DFT results

compound, symmetry, system, functional, E_f [eV atom⁻¹]
Al6ON3, #12, -, r²SCAN, -1.44
Hf2ScN, #10, -, r²SCAN, -1.08
Bi2SiS5, #139, -, r2SCAN+rVV10, -0.29
PtMn2SrTe6, #12, -, r²SCAN, -0.64
ErNi2ScO5, P21/c, -, r2SCAN+U, -2.74
ZrAlScO5, #2, no spin, r2SCAN+U, -3.70
RuSr2O5, #15, -, HSE, -1.94
PaTh3La3O13, #160, -, r²SCAN, -3.98
InScN, #156, -, r²SCAN, -1.10
Sr4NiO5, Immm, -, r2SCAN+U, -2.66
HfZn, Pm-3m, no spin, r²SCAN, -0.23
MoBaS3, #174, -, r²SCAN, -1.49